First-principles data

[r2SCAN+rVV10] LaReO4(CO3) [Iba2]: ⟨γ⟩_Wulff = 0.38 J/m^2, surface area fraction of the dominant form on the equilibrium crystal shape = 38 %, Wulff shape flatness = 1.73
[r2SCAN+rVV10] KCa4Hg2TlC16 [C2/m]: enthalpy of formation = -0.1 eV atom⁻¹
[DFT-r2SCAN] LiCa3GaAs2S2 [P2/m]: computed band gap = 1.0 eV
[r2SCAN+rVV10] Mg9Sb2Te6 [P-42m]: enthalpy of formation = -0.8 eV atom⁻¹
[r2SCAN+rVV10] SbP8 [P-1]: elongation of the Wulff shape = 1.24, Wulff shape flatness = 3.15, surface area fraction of the dominant form on the equilibrium crystal shape = 59 %, ⟨γ⟩_Wulff = 0.39 J/m^2, ΔE_f (5 nm particle) = 0.103 eV atom⁻¹, sphericity of the Wulff shape = 0.70
[DFT-r2SCAN] Ca4Mg49Al6 [P321]: net magnetic moment μ = 0.0 μB per atom
[DFT-HSE06] Ra3Sn2Te6 [R-3c]: mean atomic volume = 45 Å³ per atom
[r2SCAN+rVV10] Cs3TaO4 [Pmmn]: net magnetic moment μ = 0.0 μB per atom